Computed values

| Compound | Symmetry | Case | Method | Optical absorption coefficient at 589 nm (HSE06 bands) [per μm] | HSE06 high-frequency dielectric constant in the independent-particle approximation | Abbe number from the HSE06 band structure |
|---|---|---|---|---|---|---|
| orthorhombic Ga3B17N18 | Amm2 | wavelength: 589 | HSE06 with independent particles | 0 | 2.70 | 19.1 |